{"formula": "reaction HfI4(g) + 7/3 SiH3CH3(g) → HfSi(s) + 4/3 SiI3CH3(g) + 3 H2(g) + CH4(g)", "xc": "optB88-vdW//rev-vdW-DF2", "remark": "this method missed its lab check, putting depositions too far uphill", "electronic reaction energy [eV]": 0.34, "reaction free energy with each gas at 1 bar (200 °C) [eV]": -0.49, "reaction free energy with each gas at 1 bar (300 °C) [eV]": -0.65, "reaction free energy with each gas at 1 bar (400 °C) [eV]": -0.82}
{"formula": "reaction Ni(iPr-dad)2(g) + 4 H2(g) → Ni(s) + 2 CH3CHCH2(g) + 4 HCN(g) + 6 CH4(g)", "case": "iPr-dad: 1,4-diisopropyl-1,4-diazabutadiene", "xc": "optB88-vdW//rev-vdW-DF2", "remark": "this method missed its lab check, putting depositions too far uphill", "electronic reaction energy [eV]": 2.58, "reaction free energy with each gas at 1 bar (200 °C) [eV]": -3.59, "reaction free energy with each gas at 1 bar (300 °C) [eV]": -4.83, "reaction free energy with each gas at 1 bar (400 °C) [eV]": -6.05}
{"formula": "the reaction CoCp2(g) + 2 SiH2I2(g) → CoSi2(s) + 2/3 CpH(g) + 10/3 C2H2(g) + 5/3 H2(g) + 2 I2(g)", "xc": "r2SCAN+rVV10//rev-vdW-DF2", "remark": "this method missed its lab check, putting depositions too far uphill", "electronic reaction energy [eV]": 8.45, "reaction free energy with each gas at 1 bar (200 °C) [eV]": 5.07, "reaction free energy with each gas at 1 bar (300 °C) [eV]": 4.44, "reaction free energy with each gas at 1 bar (400 °C) [eV]": 3.80}
{"formula": "reaction 1/2 [ScCl3]2(g) + 5/6 Si3H8(g) → ScSi(s) + 3/2 SiCl2(g) + 10/3 H2(g)", "xc": "RPBE//rev-vdW-DF2", "remark": "this method missed its lab check, putting depositions too far uphill", "electronic reaction energy [eV]": 3.27, "reaction free energy with each gas at 1 bar (200 °C) [eV]": 1.21, "reaction free energy with each gas at 1 bar (300 °C) [eV]": 0.83, "reaction free energy with each gas at 1 bar (400 °C) [eV]": 0.45}
{"formula": "balanced reaction W(CH₃)₆(g) + 12 O₃(g) ⟶ W(s) + 12 O₂(g) + 9 H₂(g) + 6 CO₂(g)", "xc": "r2SCAN+rVV10//rev-vdW-DF2", "remark": "this method missed its lab check, putting depositions too far uphill", "electronic reaction energy [eV]": -45.02, "reaction free energy with each gas at 1 bar (200 °C) [eV]": -54.74, "reaction free energy with each gas at 1 bar (300 °C) [eV]": -56.50, "reaction free energy with each gas at 1 bar (400 °C) [eV]": -58.26}
{"formula": "the reaction Ru(CH2CHCH2)2(cod)(g) + 4 chd(g) → Ru(s) + 4 cyclo[CH2CH2CH2CH2CHCH](g) + 7/3 C6H6(g)", "case": "chd: 1,3-cyclohexadiene, cod: 1,5-cyclooctadiene", "xc": "optB88-vdW//rev-vdW-DF2", "remark": "this method missed its lab check, putting depositions too far uphill", "electronic reaction energy [eV]": -5.01, "reaction free energy with each gas at 1 bar (200 °C) [eV]": -5.85, "reaction free energy with each gas at 1 bar (300 °C) [eV]": -6.03, "reaction free energy with each gas at 1 bar (400 °C) [eV]": -6.21}
{"formula": "the reaction Cu(acac)2(g) + 2/3 NH3(g) → Cu(s) + 2 CH3CCH(g) + 2 CH2CO(g) + 1/3 N2(g) + 2 H2O(g)", "case": "acac: acetylacetonate", "xc": "RPBE//rev-vdW-DF2", "remark": "this method missed its lab check, putting depositions too far uphill", "electronic reaction energy [eV]": 4.96, "reaction free energy with each gas at 1 bar (200 °C) [eV]": 0.77, "reaction free energy with each gas at 1 bar (300 °C) [eV]": -0.01, "reaction free energy with each gas at 1 bar (400 °C) [eV]": -0.77}
{"formula": "reaction 5 Ti(CH3)Cl3(g) + 27/2 Si2Cl6(g) + 5/2 H2(g) → Ti5Si3(s) + 24 SiCl4(g) + 5 CH4(g)", "xc": "r2SCAN+rVV10//rev-vdW-DF2", "remark": "this method missed its lab check, putting depositions too far uphill", "electronic reaction energy [eV]": -4.77, "reaction free energy with each gas at 1 bar (200 °C) [eV]": -7.64, "reaction free energy with each gas at 1 bar (300 °C) [eV]": -8.23, "reaction free energy with each gas at 1 bar (400 °C) [eV]": -8.77}